Crystal	Symmetry	Method	Result
ScPd5Te	P4/mmm	DFT-r2SCAN	unscreened free-carrier plasma energy ħω_p 2.56 eV; lowest bare plasma energy over all polarisations 2.32 eV; localized surface plasmon resonance quality factor −ε_1/ε_2 at 633 nm 0.13; solar energy absorption of an opaque layer 41 %; T_lum (film thickness 10 nm) 20 %; energy width ΔE of the hyperbolic window 0.00 eV
Ag3S2	Fdd2	DFT-r2SCAN	unscreened free-carrier plasma energy ħω_p 2.85 eV; lowest bare plasma energy over all polarisations 1.08 eV; position of the lowest plasmon resonance 12.17 eV; solar energy absorption of an opaque layer 66 %; T_lum (film thickness 10 nm) 70 %; energy width ΔE of the hyperbolic window 0.11 eV
MgInSn2	P4/mmm	DFT-r2SCAN	unscreened free-carrier plasma energy ħω_p 8.58 eV; lowest bare plasma energy over all polarisations 7.58 eV; position of the lowest plasmon resonance 12.45 eV; localized surface plasmon resonance quality factor −ε_1/ε_2 at 633 nm 1.2; solar energy absorption of an opaque layer 16 %; T_lum (film thickness 10 nm) 12 %
Ag2Zn8Ga	C2/m	DFT-r2SCAN	unscreened free-carrier plasma energy ħω_p 8.59 eV; lowest bare plasma energy over all polarisations 7.22 eV; position of the lowest plasmon resonance 11.39 eV; localized surface plasmon resonance quality factor −ε_1/ε_2 at 633 nm 1.7; solar energy absorption of an opaque layer 15 %; T_lum (film thickness 10 nm) 17 %